With rev-vdW-DF2, we obtain for the reaction AlH2(dmap)* → AlH(dmap)* + H* on Al/Cu-terminated θ-CuAl2(101) (dmap: 1-dimethylamino-2-propoxide) (remark: the path may not begin at the reactant's pose) a transition-state Al–H bond length for the bond being broken of 1.86 Å, a ν_imag of the transition state (magnitude, slab frozen) of 49 1/cm, a net charge on the adsorbate at the saddle point (Bader partitioning) of -0.05 e and a ZPE correction to the forward barrier of 0.00 eV.
Calculations on the reaction AlH(CH3)Cl* → Al(CH3)Cl* + H* on Al-terminated NiAl(100) with rev-vdW-DF2 yield a transition-state Al–H bond length for the bond being broken of 2.99 Å, a ν_imag of the transition state (magnitude, slab frozen) of 65 1/cm, a net charge on the adsorbate at the saddle point (Bader partitioning) of -1.39 e and a ZPE correction to the forward barrier of -0.05 eV.
With rev-vdW-DF2, we obtain for AlH(CH3)2* → Al(CH3)2* + H* on RuAl(100), Al-terminated, 6.5 CH3 nm⁻² precoverage (supercell area of 1.07 nm²) (remark: the barrier may be too high, as the path starts above the reactants' lowest state; the layer rearranges into a higher form than its reference, and a lower one may exist) a transition-state Al–H bond length for the bond being broken of 2.13 Å, a ν_imag of the transition state (magnitude, slab frozen) of 1025 1/cm, a net charge on the adsorbate at the saddle point (Bader partitioning) of -0.32 e and a ZPE correction to the forward barrier of -0.10 eV.
Calculations on the reaction AlH3Cl* + ZrCl3* → ZrHCl3* + AlH2Cl* on Al-terminated D023-ZrAl3(110) with rev-vdW-DF2 yield a transition-state Al–H bond length for the bond being broken of 2.06 Å, a forming H-Zr bond distance at the TS of 3.01 Å, a ν_imag of the transition state (magnitude, slab frozen) of 260 1/cm, a net charge on the adsorbate at the saddle point (Bader partitioning) of -2.26 e and a ZPE correction to the forward barrier of -0.05 eV.